Calculated properties

Y8C3O2 (space group C2/m), (221) surface by LDA => work function 2.88 eV
Mg8V5O16 (space group P1) by r²SCAN+U => E_f -2.78 eV per atom
Mg3Zr3N (space group Fd-3m) by r²SCAN+rVV10 => bulk modulus B_0 98 GPa
Nb2Cr2C3 (space group C2/m) by GGA-PBEsol => mean atomic volume 10.7 A^3/atom
Nd3MnBi5 (space group P6_3/mcm) by r²SCAN+rVV10 => bulk modulus B_0 60 GPa
Ni8Si (space group I4/mmm), (301) surface by r²SCAN => r²SCAN adsorption energy E_ads of molecularly adsorbed H2O -0.48 eV
Ti3Se4 (space group P63/m), (10-10) surface by r²SCAN => surface formation energy 0.62 J m-2
CaNiGa4 (space group Cmcm), (010) surface, no spin by r²SCAN => surface formation energy 1.02 J m-2
Ta12MoO33 (space group C2) by HSE => E_f -2.87 eV per atom
Ti3Tc2Cd (space group P4/mmm) by r²SCAN => modulus of elasticity in shear 65 GPa, modulus of elasticity 171 GPa
YGe3 (space group Pm-3m) by r²SCAN => mean atomic volume 19.9 A^3/atom
Ta2Mn (space group I4/mmm), (110) surface, NM calculation by r²SCAN => work function 4.55 eV
Pd2CuAl4 (space group R-3m) by r²SCAN+rVV10 => density 6.09 g/cc, ΔE vs. competing phases 30 meV atom⁻¹, cohesive energy E_c 4.60 eV per atom, total DOS at the Fermi energy 0.29 per eV per atom
Hg4CdS5 (space group I-4m2) by r²SCAN+rVV10 => bulk modulus B_0 62 GPa
CsYHgSe3 (space group Cmcm), (130) surface by r²SCAN+rVV10 => surface formation energy 0.41 J m-2
ReSbO6 (space group P2_1/m) by r²SCAN => E_f -1.50 eV per atom
Hf3Cu4Si4 (space group Immm), (110) surface by r²SCAN => surface formation energy 1.73 J m-2
BaPt2Al (space group P6_3/mmc) by r²SCAN => mean atomic volume 23.6 A^3/atom
BaAl2Te2Se2 (space group Cccm) by r²SCAN+rVV10 => bulk modulus B_0 29 GPa
Ba24MnZr5O36 (space group P-3), (11-20) surface by r²SCAN => E_vac − E_VBM 3.33 eV
Ga16AsN15 (space group Im-3m) by r²SCANh => net magnetic moment μ 0.00 μ_B/atom
Ni2AuSn4 (space group R-3m) by r²SCAN => density 9.51 g/cc, ΔE vs. competing phases -8 meV atom⁻¹, cohesive energy E_c 3.86 eV per atom, total DOS at the Fermi energy 0.36 per eV per atom
Ni3Cu4Zn (space group C2/m), (001) surface by r²SCAN => surface formation energy 1.86 J m-2
CaZn3O4 (space group Cm) by B3LYP => E_f -1.98 eV per atom